## BaNbO6PbTa (F-43m, No. 216)
MACE-MPA-0 (machine-learned potential) results
bulk modulus: 166 GPa

## C14H14N4Se4 (P-1)
rVV10 results
energy of formation: 0.05 eV/atom

## CaSbO3 (C2/m), on the lattice of BaSbO3
Hartree-Fock results
calculated smallest direct gap: 9.271 eV

## Cd2Hg2S3Se3Zn2 (P1, No. 1), ordered P1 structure with 50% unlike-atom pairs
PBEsol results
volume: 24.6 Å³/atom

## ZrScB4 (P6/mmm)
BEEF-vdW results
volume: 10.1 Å³/atom

## C8H4Cr2S8P2 (Cmce)
r²SCAN+rVV10 results
hole mass (harmonic mean over directions): 1.290 m_e

## Ag-Ni-Cu-Sn compound AgNi8CuSn2 (P3m1, No. 156)
r²SCAN+rVV10 results
density of states within about 0.4 eV of the Fermi level: 1.014 states/eV per atom

## strontium copper oxide (SrCu2O3) (Cmmm, No. 65), strained +3.6% in shear between [001] and [010]
PBEsol+DMFT results
largest lasting moment of a d shell in the paramagnet: 0.797 μB
largest instantaneous moment of a d shell: 0.921 μB